The band of the O-H stretch of weakly hydrogen-bonded OH bonded to Si (the higher in wavenumber of 2 such; 2 modes per cell) at the reacting site after the step O-H* + HfCp2Me2 → O-Hf(C5H5)2Me* + CH4 on (101)-oriented alpha-cristobalite SiO2 with 4.9 Q3 Si-OH surface sites per nm² (1.6 nm² supercell) was studied in rev-vdW-DF2 (remark: the product may have lower forms), where its mean length of the stretching bonds equals 0.978 Å.
The band of the N-C stretch of CH3 bonded to N (mixed with the N-C stretch of CH2 bonded to C and N; C-C stretch of CH3 bonded to C; the higher in wavenumber of 2 such; one mode per cell) at the reacting site after the step O-H* + Hf(NEtMe)4 → O-Hf(NEtMe)3* + HNEtMe on Si(100)-(2×1) surface made up of H–Si–Si–OH dimers with all OH groups on one side of the row (1.2 nm² supercell) was studied in r2SCAN+rVV10 (remark: the product may have lower forms), where its mean length of the stretching bonds equals 1.455 Å, its Cartesian force constant between the bond's two atoms (along the bond) equals 19.1 eV/Å² and its share of the named motion in the band equals 39 %.
The band of the antisymmetric Hf-O stretch of O bonded to three Hf and Ru (mixed with the Hf-O stretch of O bonded to two Hf and Ru; the lower in wavenumber of 2 such; 2 modes per cell) at the reacting site after the step O-H* + RuCp2 → O-Ru(C5H5)* + CpH on hydroxylated (-111)-oriented monoclinic HfO2 surface with 2.3 × 10¹⁴ terminal and 2.3 × 10¹⁴ bridging OH per cm² (1.3 nm² supercell) was studied in rev-vdW-DF2 (remark: the product may have lower forms), where its mean length of the stretching bonds equals 2.199 Å.
The band of the C-H stretch of CH2 bonded to two C (the higher in wavenumber of 2 such; one mode per cell) at the reacting site after the step Ru(chd)(CO)3 → Ru(chd)(CO)2* + CO (chd = 1,3-cyclohexadiene) on (0001)-oriented β-Si3N4 with 6.0 NH2 and 6.0 NH surface species per nm² (1.5 nm² supercell) was studied in rev-vdW-DF2 (remark: the product may have lower forms), where its mean length of the stretching bonds equals 1.103 Å.